| Compound | Symmetry | System | Functional | ²⁷Al nuclear quadrupole coupling constant (NQCC) [MHz] | Atomic spin population (Voronoi partitioning) [electrons] |
|---|---|---|---|---|---|
| α-aluminum oxide | R-3c | substitutional carbon on the oxygen site neighboring substitutional fluorine on the oxygen site, charge 0, spin 1/2, about C1 symmetry, nucleus: Al with 5 O at 1.88 to 2.06 Å and 1 C at 1.90 Å, 1.9 Å from the atom with the most spin | PBEsol on HSE06 geometries | -13.7 | 0.023 |